compound; system; method; remark; result
the reaction CH2C* → CH2* + C* on Ru(10-11); -; rev-vdW-DF2; not checked against measurements; ΔE_rxn (species adsorbed separately) -0.44 eV
pristine Mo(110); "reaction MoCp2H2 → MoH(C5H5)2* + H* (MoCp2H2 = bis(cyclopentadienyl)dihydridomolybdenum) at a full inhibitor layer of acetic acid (bound by AcOH → C2H3O* + O* + ½ H2; 3.9 per nm²), 1.54 nm² of surface per supercell"; rev-vdW-DF2//r2SCAN+rVV10; "not checked against measurements; a spectator ligand has slipped on or left its metal"; reaction energy from the separated reactants to the adsorbed products -0.23 eV